Simulation summary

formula & symmetry & case & lab value & functional & remark & result \\
\hline
Ba2OTe & P4/nmm & - & optical gap = 3.0 eV (approximate value) & optB86b-vdW & - & theoretical band gap 1.75 eV \\
Pb$_{2}$As$_{2}$S$_{3}$Po$_{2}$ & P$\bar{3}$m1, No. 164 & - & - & rVV10 & without LO-TO splitting & top optical phonon 232 cm⁻¹ \\
LiCd$_{2}$GaSe$_{4}$ & I$\bar{4}$, No. 82 & - & - & MGGAC & - & hole mass (harmonic mean over directions) 0.479 m_e \\
Zn2Pb2SSe2Te & Amm2 & - & - & r²SCAN & doubtful & mean electron mass 0.35 electron masses \\
Pb$_{7}$Se$_{3}$Te$_{4}$ & R$\bar{3}$m, No. 166 & - & - & PBEsol & - & volume 31.2 Å³ per atom \\
Mo3Mg & Pm-3n & on the lattice of Mo3Zn & - & PET-OMat-S (machine-learned potential) & - & longitudinal speed of sound in a polycrystal 5.554 km/s; transverse speed of sound in a polycrystal 2.038 km/s; elastic Debye temperature 278.3 K \\
HgInTeI & P3m1 & - & - & optB88-vdW & - & volume 37.3 Å³ per atom \\
Fe5Al3 & Cmmm & +0.75% uniaxial strain along [001] & - & LDA & - & net moment 0.39 μB per atom \\
Co$_{5}$Ni$_{2}$Si$_{2}$Ge$_{2}$ & P3m1, No. 156 & ε_[11$\bar{2}$0] = +2%, uniaxial & - & PBEsol & - & net moment 0.06 μB per atom \\
NdS$_{3}$ & Cmcm, No. 63 & - & - & HSE06+D3(BJ) & - & largest spin moment on one atom 2.836 μB \\
LiCaBN$_{2}$ & I$\bar{4}$m2, No. 119 & - & - & PBEsol & - & shear modulus (Hill average) 11.98 GPa; Young's modulus (Hill average) 33.84 GPa; elastic constant C11 76.66 GPa; elastic constant C12 65.17 GPa; elastic constant C13 50.17 GPa \\
NiAs-type BaO & P6$_{3}$/mmc, No. 194 & pressure: 12 GPa & BaO (phase not stated) at ambient pressure: electron mass = 0.59 m_e (600 K, Hall mobility) & LDA & - & mean electron mass 0.45 electron masses \\
gray As & - & ε_[1$\bar{1}$00] = +1%, uniaxial & unstrained As (A7, R-3m): highest zone-centre phonon = 257 cm⁻¹ (A1g mode, approximate, Raman spectroscopy) & vdW-DF3-opt2 & without LO-TO splitting & top optical phonon 240 cm⁻¹ \\
MnFe$_{8}$Pt$_{2}$Pd & Amm2, No. 38 & sheared by +4.5% between the [001] and [010] axes & - & PBEsol & not the ground state & spin polarisation near the Fermi level -26.61 %; largest spin moment on one atom 3.118 μB; energy relative to the unstrained cell 0.032 meV/atom; shear stress 0.011 GPa \\
La$_{2}$NiGaO$_{6}$ & C2/m, No. 12 & moments aligned ferromagnetically & - & HSE06 & - & theoretical band gap 1.45 eV \\
ilmenite-type ZnSnO3 & R-3 & - & - & MACE-MPA-0 (machine-learned potential) & - & volume 11.9 Å³ per atom \\
Cs$_{2}$MnF$_{4}$ & I4/mmm, No. 139 & - & - & LDA & doubtful: it includes the strain energy of another functional's geometry & energy of formation -2.78 eV per atom \\
Y$_{6}$ScInN$_{8}$ & C2/m, No. 12 & under biaxial strain of +1% in the (001) plane & - & PBEsol & - & volume 13.9 Å³ per atom \\
Hf$_{3}$S$_{5}$Te & P31m, No. 157 & - & - & LAK & - & mean electron mass 0.61 electron masses \\
delafossite InAgO$_{2}$ & R$\bar{3}$m, No. 166 & sheared by +3.38% between the [1$\bar{1}$00] and [11$\bar{2}$0] axes & - & PBEsol & - & energy relative to the unstrained cell 2.625 meV/atom; shear stress 1.655 GPa \\
AuTl & Pnma, No. 62 & - & - & HISS & doubtful: it relaxed to a cell whose proportions differ from the given one's by over 8% & volume 23.9 Å³ per atom \\
Li$_{2}$Ba$_{2}$PBi & P$\bar{6}$m2, No. 187 & - & - & PBEsol & - & elastic Debye temperature 238.1 K \\
Cd6S2Se3Te & Pm & -1.6% uniaxial strain along [001] & - & PBEsol & - & hole mass (harmonic mean over directions) 0.178 m_e; energy relative to the unstrained cell 1.454 meV/atom; uniaxial stress, positive in tension -0.925 GPa \\
Sn$_{2}$PtSe$_{6}$ & C2/m, No. 12 & - & - & r2SCAN+rVV10 & - & shortest distance from Sn to its first shell of neighbours 2.694 Å; longest distance from Sn to its first shell of neighbours 2.726 Å \\
YHf$_{2}$Al$_{4}$ & I4/mmm, No. 139 & under biaxial strain of +1.6% in the (001) plane & - & r²SCAN & doubtful: the average over energy may be far from the value at the Fermi level itself, and can even change the other way & density of states within about 0.2 eV of the Fermi level 0.726 states/eV per atom \\
Eu$_{2}$Pd$_{2}$Ag & C2/c, No. 15 & - & - & HSE06 & - & theoretical band gap 0.00 eV \\
Ca3YNP2 & Immm & - & - & HSE06 & - & theoretical smallest direct gap 1.690 eV \\
La$_{3}$Cu$_{3}$Sb$_{4}$ & I$\bar{4}$3d, No. 220 & under biaxial strain of +1.5% in the (110) plane & - & vdW-DF2 & - & volume 27.5 Å³ per atom \\
CoNi$_{4}$Au$_{3}$ & Cmmm, No. 65 & - & - & TASK & - & net moment 0.58 μB per atom \\
NaNCO & R3m, No. 160 & under biaxial strain of -1.2% in the (0001) plane & - & PBEsol & - & mean electron mass 0.64 electron masses \\
K$_{2}$VBr$_{6}$ & Fm$\bar{3}$m, No. 225 & spin-unpolarized & - & PBEsol & - & lattice constant a 10.14 Å; density 3.873 g/cm³; mean distance to the nearest neighbour 2.711 Å \\
Co$_{8}$Pt & I4/mmm, No. 139 & keeping the Co$_{8}$Ni lattice & - & r²SCAN & - & transverse speed of sound in a polycrystal 3.265 km/s; elastic Debye temperature 491.2 K \\